[DFT (PBEsol)] rhombohedral SrCsP (R-3m): average volume per atom = 38.4 Å³ per atom
[DFT (PBEsol)] triclinic GaAlZn2Ag2Se6 (P1): Debye characteristic temperature from elastic data = 233.6 K
[r²SCAN+SOC] orthorhombic MoV3Si2 (Cmmm), same cell size and shape as Ti3MoSi2: calculated band gap = 0.00 eV
[DFT (PBEsol)] monoclinic InAg3Sr2 (Cm): density of electronic states g(E) within roughly 0.4 eV on either side of the Fermi level = 0.549 states/eV per atom
[N12] monoclinic IrCoCu2S4 (Pm): highest Γ-point phonon frequency of the simulation cell = 446.1 1/cm
[HSE06+D3] Sr2SI2 (P-3m1): theoretical density = 4.058 g/cm^3, mean NN distance = 3.140 angstrom, a = 4.477 angstrom, c-axis lattice parameter = 10.87 angstrom, mean S-site bond distance (CN = 6) = 3.079 angstrom
[DFT (PBEsol)] hexagonal TlYSSe (P-6m2), uniaxial strain ∥ [0001]: -1.2%: static dielectric constant ε0 = 21.3
[hybrid DFT (HSE06)] Mg2Cd3Se5 (R-3m), on the lattice of Mg2Cd3S5: calculated band gap = 1.21 eV
[DFT (r2SCAN)] rhombohedral BeK4As2 (R-3m): lowest optical phonon frequency at Γ (imaginary shown as negative) = 40.19 1/cm, average electronic part of the relative permittivity = 4.200, long-wavelength refractive index n∞ averaged over polarisation directions = 2.049
[CAM-B3LYP] rhombohedral Al3In2P2Sb3 (R3m), under 1 GPa pressure: calculated direct band gap = 2.970 eV
[SOGGA] tetragonal Sc2O2ClBr (P4mm): K0 = 33 GPa
[PET-MAD-S 1.6 (machine-learned potential)] trigonal CTiV (P-3m1), 2:2 superlattice: single-crystal elastic constant C44 = 20.68 GPa, VRH Poisson's ratio = 0.335, vL (polycrystal) = 6.809 km/s, transverse sound velocity vt of the polycrystalline aggregate = 3.395 km/s, Debye characteristic temperature from elastic data = 497.0 K
[PET-OMAD-S (machine-learned potential)] orthorhombic AgPSnS4 (Imma): E_f = -0.20 eV atom⁻¹
[PET-OMAD-S (machine-learned potential)] Sn2Si5Ge (Pm): Voigt–Reuss–Hill shear modulus = 35.12 GPa, polycrystalline Young's modulus (Hill) = 89.63 GPa, highest Γ-point phonon frequency of the simulation cell = 442.9 1/cm, mixing energy relative to SnGe3 and SnSi3 in the R3m structure = 7.314 meV atom⁻¹, VRH Poisson's ratio = 0.276, estimated Vickers hardness (empirical correlation) = 5.303 GPa
[revTPSS] cubic IrBaLiH6 (F-43m): effective mass of electrons = 0.63 m0
[hybrid DFT (HSE06)] tetragonal Ga2Y4N (I4/mmm): lowest optical phonon frequency at Γ (imaginary shown as negative) = 94.82 1/cm